HSE06 on r2SCAN geometries run on hexagonal GaN (P63mc) with Sn substituting for 6.25% of the N atoms (2.7×10²¹ cm⁻³), periodic array of neutral dopants, at the undoped r2SCAN lattice, no spin-orbit coupling (remark: not checked against measurements) finished: calculated mean energy of the third-lowest majority-spin in-gap impurity band relative to the VBM = 2.44 eV, calculated bottom of the third-lowest majority-spin impurity band in the gap (above the valence band edge) = 1.59 eV, calculated top of the third-lowest majority-spin impurity band in the gap (above the valence band edge) = 3.11 eV, filling of the third impurity band from the bottom of the gap, majority spin = 94 %, share on Sn of the third-lowest majority-spin impurity band in the gap = 37 %, share on Sn's neighbors of the third-lowest majority-spin impurity band in the gap = 26 %
TASK on r2SCAN geometries run on V-substituted β-Ga2O3 (C2/m, V on Ga sites, V/(V+Ga) = 4.17 at.%, 1.6×10²¹ cm⁻³), periodic array of neutral dopants, site beside 6 O, at the undoped r2SCAN lattice, site symmetry m, no spin-orbit coupling (remark: not checked against measurements) finished: calculated mean energy of the third-lowest majority-spin in-gap impurity band relative to the VBM = 3.51 eV, calculated bottom of the third-lowest majority-spin impurity band in the gap (above the valence band edge) = 3.49 eV, calculated top of the third-lowest majority-spin impurity band in the gap (above the valence band edge) = 3.52 eV, filling of the third impurity band from the bottom of the gap, majority spin = 0.0 %, share on V of the third-lowest majority-spin impurity band in the gap = 89 %, share on V's neighbors of the third-lowest majority-spin impurity band in the gap = 8 %
LAK on r2SCAN geometries run on 4H-SiC (P63mc) with V on 1.56% of the Si sites (7.6×10²⁰ cm⁻³), periodic array of neutral dopants, site beside 4 C (quasi-cubic), at the undoped r2SCAN lattice, site symmetry m, no spin-orbit coupling (remark: not checked against measurements; another form is close in energy, and other methods may prefer it) finished: calculated mean energy of the third-lowest majority-spin in-gap impurity band relative to the VBM = 2.88 eV, calculated bottom of the third-lowest majority-spin impurity band in the gap (above the valence band edge) = 2.75 eV, calculated top of the third-lowest majority-spin impurity band in the gap (above the valence band edge) = 2.97 eV, filling of the third impurity band from the bottom of the gap, majority spin = 0.0 %, share on V of the third-lowest majority-spin impurity band in the gap = 58 %, share on V's neighbors of the third-lowest majority-spin impurity band in the gap = 10 %